Calculated properties

Crystal & Case & Functional & Remark & Result \\
\hline
amorphous In-Zn mixed oxide with a molar In-to-Zn ratio of 5:1 & In atom (bonded to 6 O; 3.89 Å from the defect) at an O vacancy holding one H (charge -1; as H on metal; the missing O was bonded to 3 In; nearest metals In at 1.8 Å, In at 2.1 Å, In at 2.4 Å, In at 3.4 Å and In at 3.6 Å) & LAK on r²SCAN geometries & such values missed their lab check, which had only other elements; a learned potential made the glass; it may ionize in a larger cell; metals trap two of the electrons, and in HSE06 such forms are almost never as stable as charge +1; the sign means little, as η is near 1 & QCC C_Q for In-115 136 MHz \\
non-crystalline In–Ga–Zn oxide with [In]:[Ga]:[Zn] = 2:3:1 & In atom (bonded to 5 O at 2.07 to 2.17 Å), defect-free, melt-quenched sample 6 & r2SCAN meta-GGA & such values missed their lab check, which had only other elements; a learned potential made the glass & QCC C_Q for In-115 280 MHz; quadrupolar asymmetry parameter η$_Q$ 0.24 \\
non-crystalline In–Ga–Zn oxide with [In]:[Ga]:[Zn] = 1:4:1 & In atom (bonded to 5 O at 2.06 to 2.20 Å), defect-free, melt-quenched sample 3 & r2SCAN meta-GGA & such values missed their lab check, which had only other elements; a learned potential made the glass & QCC C_Q for In-115 294 MHz; quadrupolar asymmetry parameter η$_Q$ 0.58 \\
amorphous In2O3 & In atom (bonded to 5 O; 2.61 Å from the defect) at interstitial H (charge +1; as a hydroxyl; nearest metals In at 2.6 Å, In at 2.6 Å, In at 2.6 Å, In at 2.7 Å and In at 2.8 Å) & LAK on r²SCAN geometries & such values missed their lab check, which had only other elements; a learned potential made the glass & QCC C_Q for In-115 -142 MHz \\
amorphous InGaZnO$_4$ cooled from the melt at 270 K/ps & In atom (bonded to 5 O; to 6 O without the defect; 3.49 Å from the defect) at an O vacancy with one H 4.6 Å away (charge +1; as H on metal; the missing O was bonded to 1 In and 3 Zn; the metals nearest to the vacant site are Zn at 1.9 Å, Zn at 2.3 Å, In at 2.6 Å, Zn at 2.9 Å and Ga at 3.2 Å) & LAK on r²SCAN geometries & such values missed their lab check, which had only other elements; a learned potential made the glass; includes a lasting rearrangement of the glass & QCC C_Q for In-115 347 MHz \\
amorphous In-Ga oxide (In:Ga = 1:2) & In atom (bonded to 5 O at 2.05 to 2.19 Å), defect-free, quenched sample 4 & HSE06 on r²SCAN geometries & such values missed their lab check, which had only other elements; a learned potential made the glass & QCC C_Q for In-115 175 MHz \\
amorphous In-Zn mixed oxide with a molar In-to-Zn ratio of 1:3 & In atom (bonded to 4 O; to 5 O without the defect; 2.48 Å from the defect) at an O vacancy (charge +2; the missing O was bonded to 1 In and 3 Zn; nearest metals Zn at 2.3 Å, Zn at 2.3 Å, Zn at 2.5 Å, In at 2.5 Å and Zn at 3.1 Å) & HSE06 on r²SCAN geometries & such values missed their lab check, which had only other elements; a learned potential made the glass; includes a lasting rearrangement of the glass & QCC C_Q for In-115 465 MHz \\
amorphous In-Ga-Zn oxide (In:Ga:Zn = 1:2:1) & In atom (bonded to 5 O; 3.99 Å from the defect) at an O vacancy (charge 0; the missing O was bonded to 1 In, 1 Ga and 1 Zn; nearest metals Ga at 1.7 Å, In at 1.8 Å, Zn at 1.9 Å, Ga at 3.7 Å and In at 4.0 Å) & r2SCAN meta-GGA & such values missed their lab check, which had only other elements; a learned potential made the glass & QCC C_Q for In-115 -243 MHz; quadrupolar asymmetry parameter η$_Q$ 0.80 \\
amorphous In-Zn mixed oxide with a molar In-to-Zn ratio of 1:1 & In atom (bonded to 5 O and 1 H; to 6 O without the defect; 2.01 Å from the defect) at an O vacancy holding two H (charge +2; as one H on metal and a hydroxyl; the missing O was bonded to 2 In and 2 Zn; nearest metals Zn at 1.9 Å, In at 2.1 Å, Zn at 2.6 Å, In at 3.0 Å and In at 3.6 Å) & HSE06 on r²SCAN geometries & such values missed their lab check, which had only other elements; a learned potential made the glass & QCC C_Q for In-115 -160 MHz \\
non-crystalline In–Ga–Zn oxide with [In]:[Ga]:[Zn] = 10:1:1 & In atom (with a share of the trapped electrons; neighbours O at 2.14, 2.24, 2.24, 2.32 and 2.35 Å; nearest metal In at 2.93 Å; 2.67 Å from the defect) at interstitial H (charge -1; as a hydroxyl; nearest metals In at 2.5 Å, In at 2.7 Å, In at 2.8 Å, Ga at 2.8 Å and Ga at 2.9 Å) & LAK on r²SCAN geometries & such values missed their lab check, which had only other elements; a learned potential made the glass; it may ionize in a larger cell; metals trap two of the electrons, and in HSE06 such forms are almost never as stable as charge +1 & QCC C_Q for In-115 -198 MHz; quadrupolar asymmetry parameter η$_Q$ 0.52 \\
amorphous In-Ga mixed oxide with a molar In-to-Ga ratio of 1:1 & In atom (bonded to 5 O; 2.80 Å from the defect) at interstitial H (charge +1; as a hydroxyl; nearest metals Ga at 2.4 Å, Ga at 2.4 Å, In at 2.8 Å, In at 2.9 Å and Ga at 3.0 Å) & LAK on r²SCAN geometries & such values missed their lab check, which had only other elements; a learned potential made the glass; includes a lasting rearrangement of the glass & QCC C_Q for In-115 126 MHz \\
amorphous In-Zn mixed oxide with a molar In-to-Zn ratio of 1:5 & In atom (with a share of the trapped electrons; neighbours O at 2.16, 2.18, 2.18 and 2.29 Å; nearest metal Zn at 2.65 Å; 2.1 Å from the defect) at an O vacancy holding one H (charge -1; as H on metal; the missing O was bonded to 1 In and 3 Zn; nearest metals Zn at 1.6 Å, Zn at 1.9 Å, In at 2.1 Å, Zn at 2.5 Å and Zn at 3.1 Å) & r2SCAN meta-GGA & such values missed their lab check, which had only other elements; a learned potential made the glass; it may ionize in a larger cell; metals trap two of the electrons, and in HSE06 such forms are almost never as stable as charge +1 & QCC C_Q for In-115 -193 MHz; quadrupolar asymmetry parameter η$_Q$ 0.31 \\